{"formula": "amorphous InGaZnO₄ with a low mass density of 5.53 g cm⁻³", "case": "O atom (bonded to 2 In and 1 Zn; 3.20 Å from the defect) at an O vacancy (charge 0; the missing O was bonded to 4 In; nearest metals In at 2.0 Å, In at 2.1 Å, In at 2.5 Å, In at 2.5 Å and Ga at 3.5 Å)", "xc": "LAK on r²SCAN geometries", "remark": "such values missed their lab check; a learned potential made the glass", "quadrupole coupling C_Q of ¹⁷O [MHz]": 4.43}
{"formula": "amorphous 1:1:2 indium-gallium-zinc oxide", "case": "O atom (bonded to 1 Ga and 2 Zn; 3.34 Å from the defect) at an O vacancy holding two H (charge +2; as one H on metal and a hydroxyl; the missing O was bonded to 2 In and 2 Zn; nearest metals In at 2.0 Å, Zn at 2.5 Å, In at 2.8 Å, Zn at 3.1 Å and Zn at 3.5 Å)", "xc": "HSE06 on r²SCAN geometries", "remark": "such values missed their lab check; a learned potential made the glass", "quadrupole coupling C_Q of ¹⁷O [MHz]": 5.26}
{"formula": "amorphous In-Zn oxide (In:Zn = 1:1)", "case": "O atom (bonded to 1 In and 3 Zn at 1.95 to 2.20 Å), defect-free, quenched sample 2", "xc": "r²SCAN with semicore states", "remark": "such values missed their lab check; a learned potential made the glass; the sign means little, as η is near 1", "quadrupole coupling C_Q of ¹⁷O [MHz]": 1.40}
{"formula": "amorphous In-Ga-Zn oxide (In:Ga:Zn = 2:1:1)", "case": "O atom (bonded to 2 In, 1 Ga and 1 Zn; 3.29 Å from the defect) at interstitial H (charge +1; as a hydroxyl; nearest metals In at 2.6 Å, Ga at 2.6 Å, In at 2.7 Å, Ga at 2.8 Å and In at 2.8 Å)", "xc": "LAK on r²SCAN geometries", "remark": "such values missed their lab check; a learned potential made the glass", "quadrupole coupling C_Q of ¹⁷O [MHz]": 2.39}
{"formula": "amorphous 1:2:1 indium-gallium-zinc oxide", "case": "O atom (bonded to 1 In and 2 Ga; 2.43 Å from the defect) at interstitial H (charge -1; as H on metal; nearest metals Zn at 1.5 Å, Ga at 2.1 Å, In at 3.3 Å, Zn at 3.4 Å and Ga at 3.5 Å)", "xc": "HSE06 on r²SCAN geometries", "remark": "such values missed their lab check; a learned potential made the glass; usually not the lowest form at this charge; includes a lasting rearrangement of the glass", "quadrupole coupling C_Q of ¹⁷O [MHz]": 5.94}
{"formula": "amorphous In-Ga-Zn oxide (In:Ga:Zn = 4:1:1)", "case": "O atom (bonded to 2 In and 1 Ga; 2.77 Å from the defect) at an O vacancy holding two H (charge 0; as two H on metals; the missing O was bonded to 4 In; nearest metals In at 2.2 Å, In at 2.2 Å, In at 2.2 Å, In at 2.3 Å and In at 3.7 Å)", "xc": "LAK on r²SCAN geometries", "remark": "such values missed their lab check; a learned potential made the glass; includes a lasting rearrangement of the glass", "quadrupole coupling C_Q of ¹⁷O [MHz]": 5.77}
{"formula": "amorphous Ga-Zn oxide (Ga:Zn = 1:5)", "case": "O atom (bonded to 1 Ga and 3 Zn; 2.61 Å from the defect) at an O vacancy holding one H (charge +1; as H on metal; the missing O was bonded to 1 Ga and 3 Zn; nearest metals Zn at 1.5 Å, Zn at 2.1 Å, Zn at 2.1 Å, Ga at 2.4 Å and Zn at 3.4 Å)", "xc": "HSE06 on r²SCAN geometries", "remark": "such values missed their lab check; a learned potential made the glass", "quadrupole coupling C_Q of ¹⁷O [MHz]": -3.13}
{"formula": "amorphous In-Ga-Zn oxide (In:Ga:Zn = 10:1:1)", "case": "O atom (bonded to 4 In at 2.08 to 2.48 Å), defect-free, quenched sample 3", "xc": "r²SCAN with semicore states", "remark": "such values missed their lab check; a learned potential made the glass", "quadrupole coupling C_Q of ¹⁷O [MHz]": -3.06}
{"formula": "indium gallium oxide (amorphous, 3 In per 1 Ga)", "case": "O atom (bonded to 4 In; 2.82 Å from the defect) at interstitial H (charge +1; as a hydroxyl; nearest metals In at 2.7 Å, In at 2.8 Å, In at 2.8 Å, Ga at 3.0 Å and In at 3.2 Å)", "xc": "LAK on r²SCAN geometries", "remark": "such values missed their lab check; a learned potential made the glass; includes a lasting rearrangement of the glass", "quadrupole coupling C_Q of ¹⁷O [MHz]": 2.03}
{"formula": "indium gallium oxide (amorphous, 1 In per 1 Ga)", "case": "O atom (bonded to 3 In and 1 Ga at 1.84 to 2.41 Å), defect-free, quenched sample 4", "xc": "LAK on r²SCAN geometries", "remark": "such values missed their lab check; a learned potential made the glass", "quadrupole coupling C_Q of ¹⁷O [MHz]": -2.07}
{"formula": "indium zinc oxide (amorphous, 5 In per 1 Zn)", "case": "O atom (bonded to 4 In at 2.14 to 2.28 Å), defect-free, quenched sample 2", "xc": "LAK on r²SCAN geometries", "remark": "such values missed their lab check; a learned potential made the glass", "quadrupole coupling C_Q of ¹⁷O [MHz]": -2.74}